Computed values

PBEsol run on CsNaGe2Br6 (space group Pm, monoclinic) finished: hole mass (harmonic mean over directions) = 1.256 m_e
PBEsol run on Ge5SiN8 (space group R-3m, rhombohedral) finished: hole mass (harmonic mean over directions) = 0.756 m_e
PBE+D3(BJ) run on Ga4TeSe3 (space group P3m1, trigonal), +1.5% shear strain between [1-100] and [0001] finished: hole mass (harmonic mean over directions) = 0.150 m_e, energy relative to the unstrained cell = 0.189 meV/atom, shear stress = 0.149 GPa
PBEsol run on CsSbP2O8 (space group P-3, trigonal), +1.6% uniaxial strain along [0001], other dimensions held finished: hole mass (harmonic mean over directions) = 2.429 m_e, energy relative to the unstrained cell = 0.148 meV/atom, uniaxial stress, positive in tension = 0.574 GPa